| crystal | symmetry | system | functional | remark | result |
|---|---|---|---|---|---|
| 4H-SiC | P63mc | Si on C's site next to interstitial F, on the quasi-cubic site of C, net spin 0 μB at charge +3 and 1 μB at charge +2 | HISS | one charge is never the lowest (negative U); this method missed its lab check | transition level above valence band (+3/+2) 1.31 eV; transition level below conduction band (+3/+2) 2.37 eV |
| amorphous phase of In-Ga-Zn-O with 2:1:3 cation stoichiometry | - | O atom (neighbours Zn at 1.94 Å (which has 4 O), Ga at 1.96 Å (5 O), Zn at 2.03 Å (4 O), Zn at 2.06 Å (5 O); 3.04 Å from the defect) at an O vacancy holding one H (charge +1; as H on metal; the missing O was bonded to 1 In and 2 Zn; nearest metals Zn at 1.8 Å, In at 2.0 Å, Zn at 2.6 Å, Zn at 3.4 Å and Zn at 3.4 Å) | r2SCAN | not checked against measurements; a learned potential made the glass; without the cell's charged background, about 0.2 eV higher per unit of positive charge; with the core hole its sign may differ | initial-state O 1s binding-energy shift (relative to its element's mean in the defect-free film) 0.78 eV; initial-state O 1s binding-energy shift (relative to the same atom without the defect) 0.27 eV |
| low quartz (silica) | - | $\mathrm{S_{O}}$-$\mathrm{Zr_{Si}}$ complex, charge -1, spin 1/2, about C1 symmetry, nucleus: O with 1 Si at 1.58 Å and 1 Zr at 1.99 Å, 1.99 Å from the atom with the most spin | HSE06 | - | principal ¹⁷O hyperfine value (smallest in size) -4.60 MHz; principal ¹⁷O hyperfine value (middle in size) 5.69 MHz; principal ¹⁷O hyperfine value (largest in size) 6.15 MHz; core-polarization part of the isotropic ¹⁷O hyperfine coupling 1.49 MHz |
| freestanding HfO$_{2}$ membrane with (100) faces and 6 cation layers, derived from the polar oIII polymorph (Pca2_1) | - | polar c axis, 1×2 surface cell (51 Å²), unpassivated, 2 Sc_Hf + 1 V_O per cell, Sc in the surface cation layer | r2SCAN+rVV10 | this method missed its lab check; the doped film is only metastable with the dopants in the middle; includes a rearrangement of a face with the dopants in the middle | segregation energy from the film's middle (negative if favorable) -0.698 eV per Sc |